With DFT-HSE06, we obtain for ordered Sc3AsTe0.5S1.5 in No. 12 a theoretical fundamental gap including spin–orbit effects of 0.00 eV.
Calculations on the lanthanum tantalum rhodium germanide La2TaRh3Ge4 in No. 115 with DFT-r2SCAN yield a volumetric mass density of 9.13 g/cm³.
With r2SCAN+rVV10, we obtain for MnH2C6O4S in No. 15 an antiferromagnetic-to-paramagnetic transition temperature of 24 K, a magnetic ordering temperature in the mean-field approximation of 52 K, a Curie–Weiss temperature of -8.0 K, a spin wave (SW) bandwidth WSW of 7.7 meV and a speed of the fastest magnons of 2.0 km s⁻¹.
Calculations on the chromium manganese zinc nitride Cr2MnZnN in No. 38 with DFT-r2SCAN yield a ρλ product along the least favorable axis of 58.9 ×10⁻¹⁶ Ω m².